## Sn2Ge5Si9 (P1), neutral Si vacancy (site 4 of 9), 32-atom cell
r2SCAN meta-GGA results
mean outward shift of the defect site's first shell of neighbours: -0.496 Å
largest shift of a host atom: 2.141 Å

## (1 0 1)-oriented ErAu4 surface (I4/m), 3.5 Å film
DFT (PBEsol) results
surface energy: 1.23 J/m²

## (1 0 1)-oriented Ti5Co3Al2 surface (P4/mmm), 11.3 Å film
r2SCAN meta-GGA results
remark: doubtful
work function: 3.80 eV

## Sr3IrN3 (P63/m), (0001) surface, 5.2 Å film
SG4 results
remark: doubtful: it includes the strain energy of another functional's geometry
surface energy: 0.65 J/m²

## (1 0 0)-oriented EuFCl surface (P4/nmm), 4.0 Å film
r2SCAN meta-GGA results
largest spin moment on one atom: 6.823 μB

## Hf5NbRu6 (Immm), neutral Hf vacancy (site 2 of 3), 24-atom cell
r²SCAN+SOC results
density of states within about 0.4 eV of the Fermi level: 0.266 states/eV per atom

## Nb4CuSi (P4/mcc), Pt substituting for Cu, 1 in 4
rMS-RPBEl results
remark: doubtful: it includes the strain energy of another functional's geometry
substitution energy: -1.56 eV

## (0 1 0)-oriented K2CuNbSe4 surface (Fddd), 13.4 Å film
BEEF-vdW results
ionization energy: 4.82 eV

## Pd3In (Pm-3m)
r2SCAN meta-GGA results
volume: 16.0 Å³ per atom

## Cu4AuSn (C2)
DFT (PBEsol) results
density of states within about 0.4 eV of the Fermi level: 0.282 states/eV per atom

## Al4Zr4TeSe3 (I4mm)
SCAN+rVV10 results
remark: doubtful: it includes the strain energy of another functional's geometry
formation energy: -0.37 eV per atom

## In3P2O8 (I-43d)
HSE06 hybrid DFT results
calculated widest gap near the Fermi level: 4.493 eV
calculated gap between filled and empty levels: 4.493 eV